With rVV10, we obtain for MnRhO4 (P21) a ⟨d⟩ from the Rh site to its 6 NNs of 2.021 angstrom.
Calculations on Ca2 O6 Rh1 Ru1 (No. 12) with r2SCAN meta-GGA yield a ⟨d⟩ from the Rh site to its 6 NNs of 2.023 angstrom.
With rev-vdW-DF2, we obtain for Mn1 Rh1 Se4 (No. 12) a ⟨d⟩ from the Rh site to its 6 NNs of 2.495 angstrom.
With HSE06 hybrid DFT, we obtain for As1 Bi1 Rh2 S2 (No. 4) a ⟨d⟩ from the Rh site to its 6 NNs of 2.493 angstrom.